DFT-r2SCAN run on Hf3Rh2Pd [Cmmm] finished: number of electrons in occupied 5d states per Hf atom = 2.9, centre of gravity of the occupied Hf 5d states with respect to the Fermi energy = -3.08 eV, number of electrons in occupied 4d states per Rh atom = 8.3, centre of gravity of the occupied Rh 4d states with respect to the Fermi energy = -3.38 eV, number of electrons in occupied 4d states per Pd atom = 9.2, centre of gravity of the occupied Pd 4d states with respect to the Fermi energy = -4.13 eV